Calculated properties

When Sr5LaAg6 in Immm is calculated with r2SCAN meta-GGA, the absorption cross section per particle volume (C_abs/V) for a small sphere immersed in water, 400 to 700 nm is 32 μm²/μm³ and the absorption cross section per particle volume (C_abs/V) for a small sphere immersed in water, 700 to 1350 nm is 13 μm²/μm³.

We ran r2SCAN+rVV10 on Sr2AgAu3Sb4 in #115 and found that its absorption cross section per particle volume (C_abs/V) for a small sphere immersed in water, 400 to 700 nm is 14 μm²/μm³ and its absorption cross section per particle volume (C_abs/V) for a small sphere immersed in water, 700 to 1350 nm is 7.9 μm²/μm³.

When YCoZn4 in #216 is calculated with r2SCAN meta-GGA, the absorption cross section per particle volume (C_abs/V) for a small sphere immersed in water, 400 to 700 nm is 9.6 μm²/μm³ and the absorption cross section per particle volume (C_abs/V) for a small sphere immersed in water, 700 to 1350 nm is 2.7 μm²/μm³.

We ran r2SCAN meta-GGA on Li8Sm7Ge10 in Cmmm and found that its absorption cross section per particle volume (C_abs/V) for a small sphere immersed in water, 400 to 700 nm is 13 μm²/μm³ and its absorption cross section per particle volume (C_abs/V) for a small sphere immersed in water, 700 to 1350 nm is 6.0 μm²/μm³.

We ran r2SCAN meta-GGA on Co2Ir3 in R-3m and found that its absorption cross section per particle volume (C_abs/V) for a small sphere immersed in water, 400 to 700 nm is 9.6 μm²/μm³ and its absorption cross section per particle volume (C_abs/V) for a small sphere immersed in water, 700 to 1350 nm is 1.9 μm²/μm³.

When HI2 in #12 is calculated with r2SCAN+rVV10, the absorption cross section per particle volume (C_abs/V) for a small sphere immersed in water, 400 to 700 nm is 11 μm²/μm³ and the absorption cross section per particle volume (C_abs/V) for a small sphere immersed in water, 700 to 1350 nm is 1.8 μm²/μm³.

When Sc2Ru3Cu in #166 is calculated with r2SCAN meta-GGA, the absorption cross section per particle volume (C_abs/V) for a small sphere immersed in water, 400 to 700 nm is 11 μm²/μm³ and the absorption cross section per particle volume (C_abs/V) for a small sphere immersed in water, 700 to 1350 nm is 3.0 μm²/μm³.

When Ca2PdCu3Ge4 in P-4m2 is calculated with r2SCAN meta-GGA, the absorption cross section per particle volume (C_abs/V) for a small sphere immersed in water, 400 to 700 nm is 30 μm²/μm³ and the absorption cross section per particle volume (C_abs/V) for a small sphere immersed in water, 700 to 1350 nm is 4.0 μm²/μm³.

We ran r2SCAN meta-GGA on YAuSi in #187 and found that its absorption cross section per particle volume (C_abs/V) for a small sphere immersed in water, 400 to 700 nm is 23 μm²/μm³ and its absorption cross section per particle volume (C_abs/V) for a small sphere immersed in water, 700 to 1350 nm is 7.1 μm²/μm³.

We ran r2SCAN meta-GGA on MoNi6Ga in #123 and found that its absorption cross section per particle volume (C_abs/V) for a small sphere immersed in water, 400 to 700 nm is 11 μm²/μm³ and its absorption cross section per particle volume (C_abs/V) for a small sphere immersed in water, 700 to 1350 nm is 2.3 μm²/μm³.

When Ca4ScTe5 in I4/mmm is calculated with r2SCAN+rVV10, the absorption cross section per particle volume (C_abs/V) for a small sphere immersed in water, 400 to 700 nm is 3.0 μm²/μm³ and the absorption cross section per particle volume (C_abs/V) for a small sphere immersed in water, 700 to 1350 nm is 4.9 μm²/μm³.

We ran r2SCAN meta-GGA on Sc6SnGe2Te3 in C2/m and found that its absorption cross section per particle volume (C_abs/V) for a small sphere immersed in water, 400 to 700 nm is 14 μm²/μm³ and its absorption cross section per particle volume (C_abs/V) for a small sphere immersed in water, 700 to 1350 nm is 5.0 μm²/μm³.